Crystal & Space group & System & Method & Lowest zone-centre optic mode frequency (negative when imaginary) [cm^-1] \\
\hline
cubic Pt$_3$Rh & Pm$\bar{3}$m & at 2 GPa & PET-OMAD-S (machine-learned potential) & 136.4 \\
Ag2WS4 & I-42m & on the lattice of Ag2WSe4 & rVV10 & 40.14 \\
monoclinic MgZn$_3$TeSe$_3$ & Pm & on the lattice of CdZn3TeSe3 & DFT (PBEsol) & 50.59 \\
rutile SnO$_2$ & - & +3% biaxial strain in the (100) plane & rigid-ion Morse (force field) & 167.0 \\
rhombohedral ordered Sc$_{0.5}$In$_{0.5}$N & R3m & +1.5% uniaxial strain along [0001] & DFT (PBEsol) & 104.5 \\
ZrSi2C3 & Imm2 & +3% uniaxial strain along [010], other dimensions held & r2SCAN meta-GGA & 177.8 \\
cubic SrZrF$_6$ & Fm$\bar{3}$m & - & r2SCAN meta-GGA & 19.33 \\
tetragonal GeTa$_2$C$_2$Sn & I$\bar{4}$m2 & - & HSE06 hybrid DFT & -87.50 \\